rhombohedral As2 Ba1 Zr1 (No. 166) by r2SCAN+rVV10 => nearest-neighbour Zr–As distance 2.78 Å, nearest-neighbour Ba–As distance 3.23 Å